When the (210) surface of CoSi2 (Fm-3m) (fluorite-type structure, 15.4 Å slab, relaxed in the 1×1 cell, cut between atomic planes 0.59 Å apart, with Co outermost on one side and Si on the other, on the side cut with Co outermost, for the Co atom 0.70 Å below the outermost atom) is calculated with r2SCAN meta-GGA (remark: r2SCAN probably overstates the clean faces' magnetism), the outward relaxation relative to the bulk-terminated position is 0.00 angstrom, the lateral displacement relative to the bulk-terminated position is 0.19 angstrom, the Bader charge is -1.10 e and the minimum Co-Si distance is 2.176 angstrom.